dehydrated a-SiO2 (strained, exposed Si sites, 1.4 free OH nm⁻²), N atom (bonded to 2 C and Ta, and to Si of the surface; one of 2 alike) of intact adsorbed Ta(NMe2)5, θ = 0.69 nm⁻² / PBEsol ΔSCF on r²SCAN+rVV10 geometries (remark: its lab check passed, but had no case like this; one small patch, and a learned potential made the glass; the surface is metastable, as it has a lower form; at best metastable, as a reacted form is lower) / N 1s BE (vs. E_vac of the adsorbate-free surface, one-point calibration to experiment) 404.57 eV
O atom transfer from adsorbed MoOBr4 to the Si-terminated Mo5Si3(110) surface, leaving MoBr4* / optB88-vdW//rev-vdW-DF2 (remark: the same calculation in rev-vdW-DF2 missed its lab check; the barrier may be far too high, as the path may not begin at the reactant's lowest pose) / transition-state energy relative to the adsorbed reactant 0.74 eV / transition-state energy relative to the gas-phase reactant -3.02 eV
a-InGaZnO4 model prepared by cooling at 270 K/ps, In atom (bonded to 6 O; 3.38 Å from the defect) at interstitial H (charge +1; as a hydroxyl; nearest metals Ga at 2.4 Å, Zn at 2.5 Å, Ga at 3.2 Å, Ga at 3.3 Å and In at 3.4 Å) / r2SCAN (remark: not checked against measurements; a learned potential made the glass; without the cell's charged background, about 0.2 eV higher per unit of positive charge; with the core hole its sign may differ) / initial-state In 1s core-level binding energy shift relative to the In average in the defect-free film -0.07 eV / initial-state In 1s core-level binding energy shift relative to the same atom in the defect-free structure 0.02 eV
HfO2(-111) (monoclinic, hydroxylated, 2.3 terminal OH + 2.3 bridging OH + 2.3 H2O per nm²), surface Hf atom (bonded to 8 O; 2.2 Å below the adsorbate-free surface's top heavy atom) beside reacted XeF2 (split into Xe (with no bond to the surface) and 2 × F (on Hf)), θ = 0.76 nm⁻² / r²SCAN+rVV10 (remark: other products may be lower) / shortest Hf–O bond length 2.08 Å / longest Hf-O bond distance 2.34 Å